[r2SCAN+rVV10] a free-standing (001) film of 4 cation layers cut from polar orthorhombic (Pca21) Hf0.5Zr0.5O2, polar axis c, Hf and Zr in alternate planes, bare, faces named by its polarization as cut (remark: not checked against measurements; the film left that phase as it relaxed, and what it became depends on the search): interlayer spacing between cation layers 1 and 2 (numbered from the positively polarized surface) = 2.647 Å, interlayer spacing between cation layers 2 and 3 (numbered from the positively polarized surface) = 2.663 Å, interlayer spacing between cation layers 3 and 4 (numbered from the positively polarized surface) = 2.647 Å
[r2SCAN+rVV10] freestanding ZrO₂ membrane with (111) faces and 5 cation layers, derived from the polar oIII polymorph (Pca2_1), ε_biaxial = -3%, bare slab, polar axis ∥ [001], +/− faces defined by as-cut P (remark: not checked against measurements; the film left that phase as it relaxed, and what it became depends on the search): interlayer spacing between cation layers 1 and 2 (numbered from the positively polarized surface) = 2.998 Å, interlayer spacing between cation layers 2 and 3 (numbered from the positively polarized surface) = 3.054 Å, interlayer spacing between cation layers 3 and 4 (numbered from the positively polarized surface) = 3.054 Å, interlayer spacing between cation layers 4 and 5 (numbered from the positively polarized surface) = 2.998 Å
[r2SCAN+rVV10] freestanding HfO₂ membrane with (111) faces and 5 cation layers, derived from the polar oIII polymorph (Pca2_1), polar axis c, with 1 × (O²⁻ added on the positive face and O²⁻ taken off on the negative face) per 45 Å² cell (remark: not checked against measurements): interlayer spacing between cation layers 1 and 2 (numbered from the positively polarized surface) = 2.983 Å, interlayer spacing between cation layers 2 and 3 (numbered from the positively polarized surface) = 2.873 Å, interlayer spacing between cation layers 3 and 4 (numbered from the positively polarized surface) = 2.916 Å, interlayer spacing between cation layers 4 and 5 (numbered from the positively polarized surface) = 2.922 Å